Calculated properties

Compound; Space group; System; Theory; Result
NiSb2; Pnnm; Bi substituting for Sb, 1 in 16; DFT (PBE); energy of substitution 0.33 eV
MoSeTe; P-3m1; sheet, 1 layer; HSE06@PBE; calculated band gap E_g 1.82 eV